Simulation summary

Hf4PbC2As [P-6m2] by LDA → D(E) averaged from about 0.2 eV below to about 0.2 eV above EF 0.278 states/eV per atom
Ti2ScN [P6_3/mmc, No. 194] by PBEsol+DMFT → highest long-lived on-site d-electron moment in the paramagnetic (PM) phase 0.142 Bohr magnetons, largest instantaneous d-electron local moment 1.560 Bohr magnetons, QP mass enhancement 1.125
RuRh2Al3 [P4/mmm, No. 123] by HLE17 → theoretical band gap 0.0 eV
SnTeSe4 [C2/m, No. 12] by LDA (remark: doubtful: it relaxed to a cell whose proportions differ from the given one's by over 8%) → lowest ω_opt(Γ) (< 0 if imaginary) 48.55 cm-1